CuMgF5 [C2/c] by r2SCAN with independent particles and HSE06's gap, at long wavelengths → long-wave birefringence by independent particles 0.391, long-wave refractive index by independent particles 1.67
LiCu2Si [#225] by r2SCAN → root-mean-square Fermi velocity 11.10 10⁵ m/s